cadmium selenide (space group P6₃mc), glide on (101̄0) with slip vector 1/3[1̄21̄0], d = 2.51 Å between the atomic planes on either side of the cut | r²SCAN (remark: not checked against measurements) | unstable stacking fault energy γ_usf with in-plane relaxation also allowed: 471 mJ/m² | fractional slip displacement at the energy maximum, with lateral as well as normal relaxation: 0.5
single copper adatom on copper (111) with palladium on a quarter of the top-layer lattice sites | r2SCAN+rVV10 (remark: not checked against measurements; the added element's arrangement is assumed) | lowest-barrier direction's hop activation energy: 0.186 eV
amorphous TiO2 with 4.1 OH per nm², reaction O-H* + Hf(NMe2)4 → O-Hf(NMe2)3* + HNMe2 (Hf(NMe2)4 = tetrakis(dimethylamido)hafnium) at a full inhibitor layer of aniline (bound by aniline + OH* → C6H6N* + H2O; 2.7 per nm²), 1.46 nm² cell | optB88-vdW//r2SCAN+rVV10 (remark: not checked against measurements; a surface atom is drawn up, over an unknown barrier; one patch of a glass that a learned potential made) | reaction energy to the adsorbed products, relative to the separated reactants: -2.39 eV | overall energy change of reaction from isolated reactants to isolated products: -0.82 eV
Co_4/RuO₂(110) (clean surface), most stable configuration found, no reaction with the surface | PBEsol (remark: the same calculation in r2SCAN+rVV10 missed its lab check; the slab's magnetism may be an artefact) | cluster binding energy per atom vs. separated adatoms on the surface (positive = bound): 0.65 eV | energy per atom above the bulk-metal reference: 1.13 eV | E_b = (E_slab + n E_atom − E_cluster/slab)/n: 4.69 eV
gaseous RhCp⁻, quartet, anion of: (cyclopentadienyl)rhodium | ωB97M-V//ωB97X-D3(BJ) (remark: the doublet is spin-contaminated, so the true gap may differ much) | change in electronic energy from quartet to doublet: 0.25 eV
surface reaction Ti(NH)Cl₃(ads) + H(ads) → Ti(NH)Cl₂(ads) + HCl(ads) on N/Ti-terminated TiN(100) | RPBE//rev-vdW-DF2 (remark: only an estimate, as no saddle converged; a reactant or product has no intact minimum) | activation energy relative to the separately adsorbed reactants: 2.56 eV
surface step RuCl₄* + B* → RuCl₃* + BCl* on the (0001) face of ruthenium | optB88-vdW//rev-vdW-DF2 (remark: the same calculation in rev-vdW-DF2 missed its lab check; the saddle is only one stage's, and another may be higher; DFT didn't follow the whole path) | activation energy relative to the separately adsorbed reactants: 0.64 eV
amorphous In-Zn oxide (In:Zn = 1:1), O atom (neighbours Zn at 1.94 Å (which has 4 O), In at 2.08 Å (6 O), In at 2.17 Å (6 O), In at 2.18 Å (5 O); 2.93 Å from the defect) at an O vacancy holding two H (charge 0; as two H on metals; the missing O was bonded to 4 In; nearest metals In at 2.1 Å, In at 2.1 Å, In at 2.3 Å, In at 2.5 Å and In at 3.5 Å) | r²SCAN (remark: not checked against measurements; a learned potential made the glass; includes a lasting rearrangement of the glass; with the core hole its sign may differ) | O 1s binding energy shift in the initial-state approximation, relative to the O mean in the pristine film: 0.30 eV | initial-state ΔBE(O 1s) vs. the same atom without the defect: 0.53 eV
hydroxylated α-Al₂O₃(0001) surface (15.3 bridging OH nm⁻²), reaction O-H* + O-Co(C5H5)* → (O)2Co* + CpH (later ligand exchange; following O-H* + CoCp2 → O-Co(C5H5)* + CpH; the grafted Co is bonded to one O and two OH of the surface), 1.37 nm² supercell | r2SCAN+rVV10 (remark: this method missed its lab check on barriers; a spin crossing wasn't calculated; the reference surface isn't in its lowest form; the surface rearranged as it relaxed) | barrier height with respect to the start of the path: 1.39 eV | E_b,rev referenced to the adsorbed products: 0.55 eV | overall energy barrier including desorption (largest rise from any state to a later one): 2.60 eV
non-crystalline SiOCN with 11 atom % H (represented by Si₄₀O₄₀N₁₈C₁₀H₁₄), one Cl2 molecule | transition-state theory on r2SCAN+rVV10 (remark: not checked against measurements; the glass is a bond-switching model; for the intact gas, which may also react with the glass; may be too low, as a cell with no path isn't counted; uncertain by an order of magnitude or more; a real film may be far more permeable) | common logarithm of the infinite-dilution permeability in mol m⁻¹ s⁻¹ Pa⁻¹ at T = 200 °C (median of 2 supercells): -21.0 | common logarithm of the infinite-dilution permeability in mol m⁻¹ s⁻¹ Pa⁻¹ at T = 400 °C (median of 2 supercells): -19.5
SiI3N(C(CH3)(NCH(CH3)2))(CH(CH3)2) adsorbed on Co/Si-terminated CoSi2(110) | rev-vdW-DF2 (remark: a lower, chelated state may have been missed) | minimum adsorbate–surface I–Co distance: 2.64 Å | longest intra-adsorbate C-C bond length: 1.53 Å | length of the longest C-N bond within the adsorbed species: 1.51 Å | length of the N–Si bond in the adsorbed state: 1.71 Å | length of the longest Si-I bond within the adsorbed species: 2.57 Å
amorphous indium gallium zinc oxide with an atomic ratio of In:Ga:Zn = 3:2:1, In atom (bonded to 5 O; 2.85 Å from the defect) at an O vacancy holding one H (charge -1; as H on metal; the missing O was bonded to 3 In and 1 Ga; nearest metals Ga at 2.0 Å, In at 2.3 Å, In at 2.3 Å, In at 2.8 Å and Zn at 3.5 Å) | r²SCAN (remark: not checked against measurements; a learned potential made the glass; it may ionize in a larger cell; metals trap two of the electrons, and in HSE06 such forms are almost never as stable as charge +1; includes a lasting rearrangement of the glass; without the cell's charged background, about 0.2 eV higher per unit of positive charge; with the core hole its sign may differ) | In 1s binding energy shift in the initial-state approximation, relative to the In mean in the pristine film: -0.02 eV | initial-state ΔBE(In 1s) vs. the same atom without the defect: -0.22 eV
Si₂N₂O on Si(001), Si dangling bond (backed by three Si, a centre of the Pb family) near the interface, 0.8 Å into the Si from interface 1, total charge +1, reaction: Si-H + H on an anion → bare Si + H2 | r²SCAN (remark: one path at one site in one model; only H's modes are counted; the same calculation in HSE06 missed its lab check) | ZPE correction to the forward barrier (H): -0.141 eV | ΔZPE of the forward barrier for D: -0.100 eV | zero-point contribution to the barrier of the back reaction with hydrogen: -0.021 eV | zero-point energy correction to the reverse barrier for deuterium: -0.015 eV | ZPE correction to ΔE_rxn with ordinary hydrogen (protium): -0.120 eV | zero-point energy contribution to ΔE of reaction, with deuterium: -0.085 eV
B2 nickel monoaluminide, manganese dopant on a nickel site | PBEsol (remark: not checked against measurements) | isotropic elastic dipole (positive for lattice expansion): 0.6 eV
titanium disilicide (space group Fddd), randomly located oxygen interstitial defects (O_i), 11.9 for every 100 atomic sites of the perfect crystal | r2SCAN on PBEsol geometries (remark: the interstitials may not be on their most stable site; not fully relaxed) | approximate Ti share of the projected DOS at the Fermi level: 80 % | approximate Si share of the projected DOS at the Fermi level: 16 % | approximate O share of the projected DOS at the Fermi level: 4 %
Si(111), with one H on each top Si atom, etch step (*Si)3SiH + HF(g) → (*Si)2SiHF + *SiH (HF breaking the Si-Si back bond), 1.15 nm² cell | rev-vdW-DF2//r2SCAN+rVV10 (remark: r2SCAN+rVV10 missed its lab check on barriers) | energy barrier from the adsorbed state: 1.76 eV | saddle-point energy relative to the separated reactants: 1.63 eV | transition-state energy relative to the final state, E_TS − E_FS: 1.87 eV
bare monoclinic-phase HfO₂ (1̄11) substrate, Cl atom (in Cl3Hf; bonded to Hf) of the adsorbed product of the step HfCl4 → HfCl3* + Cl*, at a coverage of 0.76/nm² | PBEsol ΔSCF on r2SCAN+rVV10 geometries (remark: its lab check passed, but had no case like this; the product may have lower forms) | Cl 2p3/2 core-level binding energy (CLBE, from the surface's pre-adsorption vacuum level, aligned to one measured peak): 204.37 eV
amorphous Ni₅₀Zr₅₀ with one Zr atom replaced by Ir, avg. over sites | PBEsol on r2SCAN geometries (remark: not checked against measurements; a learned potential made the glass; some hops differ from the host atom's; only 1 site gave a value; sites were chosen for an easy hop of the host's atom) | dopant–vacancy pair binding energy, adjacent Zr vacancy, positive if attractive: -0.24 eV
amorphous Ga₂O₃, O atom (bonded to 3 Ga; 1.54 Å from the defect) at interstitial H (charge -1; as a hydroxyl; nearest metals Ga at 2.4 Å, Ga at 2.5 Å, Ga at 2.5 Å, Ga at 2.6 Å and Ga at 2.7 Å) | LAK on r2SCAN geometries (remark: such values missed their lab check; a learned potential made the glass; metals trap two of the electrons, and in HSE06 such forms are almost never as stable as charge +1; includes a lasting rearrangement of the glass) | ¹⁷O quadrupole coupling constant (C_Q): 4.09 MHz
gas-phase reaction WPhCl5 → WCl5 + Ph | ωB97M-V//PBE0-D3(BJ) (remark: not checked against measurements; spin-orbit coupling is treated only roughly) | BDE at 298 K: 116.2 kJ mol⁻¹ | ΔG (298 K, 1 bar): 63 kJ mol⁻¹ | ΔG (500 K, 1 bar): 25 kJ mol⁻¹ | ΔG (700 K, 1 bar): -13 kJ mol⁻¹
2H-phase WS₂ (P63/mmc) with 3.12% Nb-for-W substitution (dopant concentration 5.7×10²⁰ cm⁻³), bulk layered host at its undoped r2SCAN+rVV10 lattice constants, regularly spaced neutral dopants, without spin-orbit effects | LAK on r2SCAN+rVV10 geometries (remark: not checked against measurements) | ΔE_VBM (doped minus undoped, host cores aligned): 0.067 eV | fraction of spectral weight preserved at the valence band edge: 97 % | projection of the VBM state onto Nb: 3.0 % | ΔE_CBM (doped minus undoped, host cores aligned): 0.028 eV | band-unfolding weight of the CBM state: 98 % | Nb character of the CBM: 0.7 %
an O vacancy with added 2 H near the interface of amorphous HfO2 on amorphous In2O3, 0.6 Å into the amorphous In2O3 from interface 1 | HSE06 (remark: one site in one model; a metastable level; the glass itself may hold the carrier; the passivant doesn't stay bonded at the defect; this method missed its lab check) | (+3/+2) charge transition level above the VBM of amorphous In₂O₃: 1.25 eV
the reaction Ir(MeCp)(chd)* → Ir(cyclo[C(CH2)CHCHCHCH])(chd)* + H* on Ir(111) precovered with 5.6 NH per nm², 1.61 nm² cell, chd: 1,3-cyclohexadiene | RPBE//rev-vdW-DF2 (remark: the layer has a lower arrangement that the search missed; the barrier may be too high, as the path starts above the reactants' lowest state; the search may have missed a lower arrangement of the layer; it binds differently on the clean surface) | ΔE_TS relative to the clean surface (gas-phase reference for both): 0.57 eV
MoSi2 (space group I4/mmm), C11b structure, in shear on (110) along [1-11], other stresses relaxed | PBEsol (remark: the same calculation in r2SCAN missed its lab check) | ideal shear strength (ISS) taken as the first peak in true stress: 29.6 GPa